Compound & Space group & System & Method & Remark & Result \\
\hline
anatase HfO2 & I41/amd & electrons & r2SCAN with spin–orbit coupling & - & S at carrier concentration 1e+18 cm⁻³ and T = 300 K -459 μV/K; S at carrier concentration 1e+19 cm⁻³ and T = 300 K -265 μV/K; S at carrier concentration 1e+20 cm⁻³ and T = 300 K -100 μV/K; S at carrier concentration 1e+21 cm⁻³ and T = 300 K -24 μV/K \\
CsLiN2H4S2O6 & P-1 & electrons & r2SCAN with spin–orbit coupling & - & S at carrier concentration 1e+18 cm⁻³ and T = 300 K -412 μV/K; S at carrier concentration 1e+19 cm⁻³ and T = 300 K -220 μV/K; S at carrier concentration 1e+20 cm⁻³ and T = 300 K -72 μV/K \\
BaCaTaN₃ & Cmcm & n-type conduction & HSE06 with spin–orbit coupling & - & S at carrier concentration 1e+18 cm⁻³ and T = 300 K -443 μV/K; S at carrier concentration 1e+19 cm⁻³ and T = 300 K -257 μV/K; S at carrier concentration 1e+20 cm⁻³ and T = 300 K -111 μV/K; S at carrier concentration 1e+21 cm⁻³ and T = 300 K -38 μV/K \\
SrTiGe₂O₇ & C2 & mobile holes (h⁺) & HSE06 with spin–orbit coupling & - & S at carrier concentration 1e+18 cm⁻³ and T = 300 K 653 μV/K; S at carrier concentration 1e+19 cm⁻³ and T = 300 K 456 μV/K; S at carrier concentration 1e+20 cm⁻³ and T = 300 K 263 μV/K; S at carrier concentration 1e+21 cm⁻³ and T = 300 K 114 μV/K \\
ScNb₃(PO₄)₆ & R3 & mobile holes (h⁺) & HSE06 with spin–orbit coupling & The holes are so heavy that they may hop rather than move in bands, which the calculation assumes & S at carrier concentration 1e+18 cm⁻³ and T = 300 K 766 μV/K; S at carrier concentration 1e+19 cm⁻³ and T = 300 K 568 μV/K; S at carrier concentration 1e+20 cm⁻³ and T = 300 K 369 μV/K; S at carrier concentration 1e+21 cm⁻³ and T = 300 K 167 μV/K \\
Ba₂Bi₂O₅ & P2₁/c & n-type conduction & HSE06 with spin–orbit coupling & - & S at carrier concentration 1e+18 cm⁻³ and T = 300 K -430 μV/K; S at carrier concentration 1e+19 cm⁻³ and T = 300 K -237 μV/K; S at carrier concentration 1e+20 cm⁻³ and T = 300 K -83 μV/K; S at carrier concentration 1e+21 cm⁻³ and T = 300 K -20 μV/K \\
Sn₂Nb₂O₇ & C2/m & mobile holes (h⁺) & HSE06 with spin–orbit coupling & - & S at carrier concentration 1e+18 cm⁻³ and T = 300 K 505 μV/K; S at carrier concentration 1e+19 cm⁻³ and T = 300 K 309 μV/K; S at carrier concentration 1e+20 cm⁻³ and T = 300 K 132 μV/K; S at carrier concentration 1e+21 cm⁻³ and T = 300 K 36 μV/K \\
AgGe₂BO₆ & C2/c & n-type conduction & HSE06 with spin–orbit coupling & - & S at carrier concentration 1e+18 cm⁻³ and T = 300 K -377 μV/K; S at carrier concentration 1e+19 cm⁻³ and T = 300 K -189 μV/K; S at carrier concentration 1e+20 cm⁻³ and T = 300 K -57 μV/K \\
Ca₆ZrO₈ & Fm3̄m & mobile holes (h⁺) & HSE06 with spin–orbit coupling & - & S at carrier concentration 1e+18 cm⁻³ and T = 300 K 768 μV/K; S at carrier concentration 1e+19 cm⁻³ and T = 300 K 570 μV/K; S at carrier concentration 1e+20 cm⁻³ and T = 300 K 374 μV/K; S at carrier concentration 1e+21 cm⁻³ and T = 300 K 192 μV/K \\
Cs₂GeF₆ & Fm3̄m & n-type conduction & r2SCAN with spin–orbit coupling & - & S at carrier concentration 1e+18 cm⁻³ and T = 300 K -427 μV/K; S at carrier concentration 1e+19 cm⁻³ and T = 300 K -235 μV/K; S at carrier concentration 1e+20 cm⁻³ and T = 300 K -81 μV/K \\
Y₂Hf₂O₅Se₂ & I4/mmm & mobile holes (h⁺) & r2SCAN with spin–orbit coupling & - & S at carrier concentration 1e+18 cm⁻³ and T = 300 K 470 μV/K; S at carrier concentration 1e+19 cm⁻³ and T = 300 K 272 μV/K; S at carrier concentration 1e+20 cm⁻³ and T = 300 K 85 μV/K; S at carrier concentration 1e+21 cm⁻³ and T = 300 K 20 μV/K \\
BaCu₄S₃ & Cmcm & n-type conduction & HSE06 with spin–orbit coupling & - & S at carrier concentration 1e+18 cm⁻³ and T = 300 K -364 μV/K; S at carrier concentration 1e+19 cm⁻³ and T = 300 K -178 μV/K; S at carrier concentration 1e+20 cm⁻³ and T = 300 K -54 μV/K \\
Y₂AgF₇ & R3̄m & mobile holes (h⁺) & r2SCAN with spin–orbit coupling & The holes are so heavy that they may hop rather than move in bands, which the calculation assumes & S at carrier concentration 1e+18 cm⁻³ and T = 300 K 709 μV/K; S at carrier concentration 1e+19 cm⁻³ and T = 300 K 511 μV/K; S at carrier concentration 1e+20 cm⁻³ and T = 300 K 314 μV/K; S at carrier concentration 1e+21 cm⁻³ and T = 300 K 134 μV/K \\
Ca₂NH & Fd3̄m & mobile holes (h⁺) & HSE06 with spin–orbit coupling & - & S at carrier concentration 1e+18 cm⁻³ and T = 300 K 759 μV/K; S at carrier concentration 1e+19 cm⁻³ and T = 300 K 561 μV/K; S at carrier concentration 1e+20 cm⁻³ and T = 300 K 363 μV/K; S at carrier concentration 1e+21 cm⁻³ and T = 300 K 168 μV/K \\
Pt₃Bi₂Se₂ & I2₁3 & mobile holes (h⁺) & HSE06 with spin–orbit coupling & - & S at carrier concentration 1e+18 cm⁻³ and T = 300 K -7 μV/K; S at carrier concentration 1e+19 cm⁻³ and T = 300 K -7 μV/K; S at carrier concentration 1e+20 cm⁻³ and T = 300 K -7 μV/K; S at carrier concentration 1e+21 cm⁻³ and T = 300 K -5 μV/K \\
Cu2ZnGeTe4 & I-4 & electrons & r2SCAN with spin–orbit coupling & The undoped crystal's own electrons and holes change the coefficient by 10 μV/K or more up to 10¹⁹ per cm³ at 300 K, up to 10²⁰ at 600 K and up to 10²⁰ at 900 K, and the second set's often at heavier doping and lower temperature too. Those values hang on the overlap, and on giving electrons and holes the same relaxation time. r2SCAN can close a real gap. HSE06 gives these bands a gap of 0.37 eV & S at carrier concentration 1e+18 cm⁻³ and T = 300 K -16 μV/K; S at carrier concentration 1e+19 cm⁻³ and T = 300 K -31 μV/K; S at carrier concentration 1e+20 cm⁻³ and T = 300 K -59 μV/K; S at carrier concentration 1e+21 cm⁻³ and T = 300 K -35 μV/K \\
YAl₃O₆ & C2/c & n-type conduction & r2SCAN with spin–orbit coupling & - & S at carrier concentration 1e+18 cm⁻³ and T = 300 K -408 μV/K; S at carrier concentration 1e+19 cm⁻³ and T = 300 K -217 μV/K; S at carrier concentration 1e+20 cm⁻³ and T = 300 K -71 μV/K \\
Sc4C3 & I-43d & holes & r2SCAN with spin–orbit coupling & The undoped crystal's own electrons and holes change the coefficient by 10 μV/K or more up to 10¹⁸ per cm³ at 600 K and up to 10¹⁹ at 900 K, and the second set's often at heavier doping and lower temperature too. Those values hang on the gap, and on giving electrons and holes the same relaxation time. r2SCAN usually makes a gap too narrow. HSE06 gives these bands a gap of 1.01 eV & S at carrier concentration 1e+18 cm⁻³ and T = 300 K 403 μV/K; S at carrier concentration 1e+19 cm⁻³ and T = 300 K 213 μV/K; S at carrier concentration 1e+20 cm⁻³ and T = 300 K 71 μV/K \\
MgHgO2 & R-3m & electrons & r2SCAN with spin–orbit coupling & - & S at carrier concentration 1e+18 cm⁻³ and T = 300 K -573 μV/K; S at carrier concentration 1e+19 cm⁻³ and T = 300 K -376 μV/K; S at carrier concentration 1e+20 cm⁻³ and T = 300 K -186 μV/K; S at carrier concentration 1e+21 cm⁻³ and T = 300 K -49 μV/K \\
CaCrO4 & Cmcm & electrons & HSE06 with spin–orbit coupling & - & S at carrier concentration 1e+18 cm⁻³ and T = 300 K -724 μV/K; S at carrier concentration 1e+19 cm⁻³ and T = 300 K -526 μV/K; S at carrier concentration 1e+20 cm⁻³ and T = 300 K -334 μV/K; S at carrier concentration 1e+21 cm⁻³ and T = 300 K -176 μV/K \\
Sr3Al3NbSi2O14 & P321 & electrons & r2SCAN with spin–orbit coupling & The electrons are so heavy that they may hop rather than move in bands, which the calculation assumes & S at carrier concentration 1e+18 cm⁻³ and T = 300 K -792 μV/K; S at carrier concentration 1e+19 cm⁻³ and T = 300 K -594 μV/K; S at carrier concentration 1e+20 cm⁻³ and T = 300 K -394 μV/K; S at carrier concentration 1e+21 cm⁻³ and T = 300 K -186 μV/K \\
Ba₃SrTa₂O₉ & P6₃/mmc & mobile holes (h⁺) & r2SCAN with spin–orbit coupling & - & S at carrier concentration 1e+18 cm⁻³ and T = 300 K 647 μV/K; S at carrier concentration 1e+19 cm⁻³ and T = 300 K 449 μV/K; S at carrier concentration 1e+20 cm⁻³ and T = 300 K 253 μV/K; S at carrier concentration 1e+21 cm⁻³ and T = 300 K 77 μV/K \\
K₂U₂O₇ & P2₁/c & n-type conduction & r2SCAN with spin–orbit coupling & - & S at carrier concentration 1e+18 cm⁻³ and T = 300 K -619 μV/K; S at carrier concentration 1e+19 cm⁻³ and T = 300 K -421 μV/K; S at carrier concentration 1e+20 cm⁻³ and T = 300 K -223 μV/K; S at carrier concentration 1e+21 cm⁻³ and T = 300 K -41 μV/K \\
ZrTi₂Ni₄Sb₄ & I4̄2m & n-type conduction & r2SCAN with spin–orbit coupling & The undoped crystal's own electrons and holes change the coefficient by 10 μV/K or more up to 10¹⁸ per cm³ at 600 K and up to 10¹⁹ at 900 K, and the second set's often at heavier doping and lower temperature too. Those values hang on the gap, and on giving electrons and holes the same relaxation time. HSE06 gives these bands a gap of 0.92 eV & S at carrier concentration 1e+18 cm⁻³ and T = 300 K -600 μV/K; S at carrier concentration 1e+19 cm⁻³ and T = 300 K -403 μV/K; S at carrier concentration 1e+20 cm⁻³ and T = 300 K -214 μV/K; S at carrier concentration 1e+21 cm⁻³ and T = 300 K -67 μV/K \\